DFT results

Task: estimate the r²SCAN+D4 result for Ga₂In₅P₇ (Imm2) (remark: doubtful: it includes the strain energy of another functional's geometry).
Answer: formation enthalpy -0.39 eV atom⁻¹

Q: What does DFT (r2SCAN) give for Sc2SSeH2 (P-3m1) (remark: doubtful)?
A: The direction-averaged optical dielectric constant is 10.15 and the zero-frequency electronic refractive index (directional average) is 3.186.

Task: estimate the hybrid DFT (HSE06) result for ZrZnSb₂ (Amm2) (at the lattice parameters of ZrAlSb₂).
Answer: computed band gap 0.00 eV

Task: estimate the optPBE-vdW result for Mg2InHf3Ir6 (Immm).
Answer: electronic DOS in a window of about ±0.4 eV centered on the Fermi energy 0.289 states/eV per atom and ΔE_mix vs. Fm3̄m MgHfIr₂ and Fm3̄m InHfIr₂ 14.72 meV atom⁻¹

Task: estimate the DFT (r2SCAN) result for In6AlN6Sb (R3m).
Answer: electronic DOS in a window of about ±0.4 eV centered on the Fermi energy 0.121 states/eV per atom

Q: What does r²SCAN+D3(BJ) give for TaMoS₃Te (P3m1) (+1% (0001) biaxial strain)?
A: The spin polarization around the Fermi energy is -29.32 %, the max. atomic spin moment m_s is 0.358 μ_B, the strain energy E_s is 2.352 meV atom⁻¹ and the average in-plane stress (tensile positive) is 1.893 GPa.

Q: What does rVV10 give for Ta₂Se (P4/nmm) (ε_[100] = +0.8%, uniaxial)?
A: The electronic DOS in a window of about ±0.2 eV centered on the Fermi energy is 0.697 states/eV per atom, the strain energy E_s is 0.592 meV atom⁻¹ and the longitudinal stress in uniaxial tension (+) or compression (−) is 1.272 GPa.

Q: What does DFT (LDA) give for NiB4 (R-3m) (+1% biaxial strain in the (0001) plane)?
A: The electronic DOS in a window of about ±0.2 eV centered on the Fermi energy is 0.177 states/eV per atom, the strain energy E_s is 1.835 meV atom⁻¹ and the average in-plane stress (tensile positive) is 4.259 GPa.

Task: estimate the PET-OMAD-S (machine-learned potential) result for α-OsP₄.
Answer: bulk modulus B 162 GPa

Task: estimate the DFT (r2SCAN) result for HfZrO₄ (Pc) (-0.5% (001) biaxial strain).
Answer: unit-cell parameter a 5.054 Å, b-axis lattice constant 5.027 Å, lattice parameter c 5.284 Å, crystallographic density D_x 8.257 g cm⁻³, mean NN distance 2.059 Å and shortest Zr–neighbor distance in the first coordination shell 2.029 Å

Q: What does DFT (PBEsol) give for NaSe (P1̄)?
A: The computed direct band gap is 0.868 eV.

Task: estimate the AM05+SOC result for MnNiCu (I4mm).
Answer: net magnetization 1.31 μB/atom

Q: What does DFT (r2SCAN) give for CdGa₂Se₄ (P4̄2m)?
A: The formation enthalpy is -0.73 eV atom⁻¹.

Task: estimate the DFT (PBEsol) result for Ta₅Cr (C2/m).
Answer: θ_D^el 260.7 K

Q: What does DFT (PBEsol) give for Sr₂Mg₂Zn₂Si₃Ge (C2) (at the lattice parameters of Sr₂Mg₂Au₂Si₃Ge)?
A: The lowest Γ-point phonon frequency excluding acoustic modes (imaginary reported as negative) is 86.02 cm^-1.

Task: estimate the AM05 result for Ba₃Li₂Zn (P4/mmm).
Answer: formation enthalpy 0.01 eV atom⁻¹

Task: estimate the DD-r²SCANH result for NaLi₂BrI₂ (I4/mmm) (under 4 GPa).
Answer: computed band gap 6.87 eV

Task: estimate the hybrid DFT (HSE06) result for BaAg₂SnS₄ (I222).
Answer: computed band gap 1.43 eV
Measurements on it find a band gap of 1.77 eV (orthorhombic, single crystal).

Q: What does optB88-vdW give for HfZrS₃Te (P3m1) (+1.5% (0001) biaxial strain)?
A: The electronic DOS in a window of about ±0.2 eV centered on the Fermi energy is 0.210 states/eV per atom, the strain energy E_s is 4.410 meV atom⁻¹ and the average in-plane stress (tensile positive) is 1.940 GPa.

Q: What does DFT (PBEsol) give for AuGaO₂ (R3̄m) (under 15 GPa)?
A: The electronic DOS in a window of about ±0.2 eV centered on the Fermi energy is 0.040 states/eV per atom.

Task: estimate the hybrid DFT (HSE06) result for Cs₂SrZn₂S₄ (C2/m).
Answer: computed band gap 3.42 eV

Task: estimate the MACE-MPA-0+D3(BJ) (machine-learned potential) result for Ba₃NiO₄ (R3̄c) (ε_[112̄0] = +1.2%, uniaxial) (remark: without LO-TO splitting).
Answer: highest Γ-point phonon frequency 470 cm^-1

Task: estimate the PBEsol+SOC result for Nb₃Co₂Al₃ (P6̄2m).
Answer: electronic DOS in a window of about ±0.2 eV centered on the Fermi energy 0.721 states/eV per atom, max. atomic spin moment m_s 0.620 μ_B and maximum magnitude of the site-projected orbital moment 0.030 μ_B

Task: estimate the DFT (LDA) result for AgPdGa (P6̄m2).
Answer: electronic DOS in a window of about ±0.2 eV centered on the Fermi energy 0.342 states/eV per atom and average band velocity magnitude at E_F 8.878 10⁵ m/s